First-principles data

compound, case, theory, isotropic hyperfine parameter A_iso of ¹⁴N [MHz], axial part b of the ¹⁴N hyperfine interaction (A∥ = a_iso + 2b) [MHz], ¹⁴N nuclear quadrupole coupling constant [MHz], N↑ − N↓ in the atom's Voronoi cell [electrons]
aluminium nitride (AlN), "substitutional B on the Al site neighboring substitutional Be on the Al site, charge 0, spin 1/2, about C1 symmetry, nucleus: N with 1 B at 1.67 Å and 3 Al at 1.93 to 1.94 Å, 2.5 Å from the atom with the most spin", DD-PBE0 on HSE06 geometries, 15.2, 4.74, 1.58, 0.087